Calculated properties

Formula  Symmetry  Theory  Mixing energy relative to Zn5Se2Te3 and Hg5Se2Te3 in the Imm2 structure [meV per atom]
ordered Zn0.2Hg0.8Se0.4Te0.6  Cm, No. 8  DFT-r2SCAN  4.670